DFT results

## Ga3AsP2 (Cc)
PBEsol results
formation energy from the elements: -0.38 eV per atom

## Bi<sub>2</sub>S<sub>3</sub> (C2/m)
LDA results
remark: doubtful: it includes the strain energy of another functional's geometry
formation energy from the elements: -0.38 eV per atom
experimental value: Bi2S3 (bismuthinite, Pnma): formation enthalpy = -143.1 kJ/mol, or -0.2966 eV/atom

## Li<sub>4</sub>NF (I4<sub>1</sub>/a)
PBE results
remark: doubtful: it includes the strain energy of another functional's geometry
formation energy from the elements: -1.18 eV per atom

## RbCuTe (P4/nmm)
r2SCAN results
remark: doubtful: it includes the strain energy of another functional's geometry
formation energy from the elements: -0.60 eV per atom

## BiSb<sub>3</sub>S<sub>3</sub>Te<sub>3</sub> (Cm)
PET-OMat-S+D3(BJ) (machine-learned potential) results
formation energy from the elements: -0.24 eV per atom

## WTiO<sub>4</sub> (Pmma)
PBEsol results
formation energy from the elements: -2.47 eV per atom

## In3Ga3Al4Sb10 (Pm)
PET-OMAD-S (machine-learned potential) results
formation energy from the elements: -0.10 eV per atom

## In2BiGaO6 (R3)
SevenNet-0 (machine-learned potential) results
formation energy from the elements: -1.54 eV per atom

## W<sub>2</sub>MoSi<sub>3</sub>Ge<sub>3</sub> (C2)
PBEsol results
remark: doubtful: it includes the strain energy of another functional's geometry
formation energy from the elements: -0.21 eV per atom

## TiTaO<sub>4</sub> (Pmn2<sub>1</sub>)
PBEsol results
formation energy from the elements: -2.95 eV per atom

## SnGeSe4 (C2/m), sheet, 1 layer
PBE+D3(BJ) results
formation energy from the elements: -0.17 eV per atom

## Re3MoO12 (P4/mmm)
PBE results
formation energy from the elements: -1.69 eV per atom